DFT results

## α-quartz SiO$_2$(10-10) with 7.6 vicinal silanols per nm², reaction O-H* + SiH3(NiPr2) → O-SiH3* + HNiPr2 (first ligand exchange), A = 1.31 nm² per surface cell
transition-state theory on ωB97M-V//r2SCAN+rVV10 results
remark: r2SCAN+rVV10 missed its lab check on barriers; this method's largest rise lies between other states
log10 of the rate coefficient in s⁻¹ for the barrier crossing out of an intermediate at 100 °C: 11.4
log10 of the rate coefficient in s⁻¹ for the barrier crossing out of an intermediate at 200 °C: 11.7
log10 of the rate coefficient in s⁻¹ for the barrier crossing out of an intermediate at 300 °C: 11.9
log10 of the rate coefficient in s⁻¹ for the barrier crossing out of an intermediate at 400 °C: 12.0